| Compound | Symmetry | Functional | Net magnetic moment [μB per atom] |
|---|---|---|---|
| BaMg2WN4 | I-42m | DFT-r2SCAN | 0.00 |
| ZrOS | P213 | DFT-r2SCAN | 0.00 |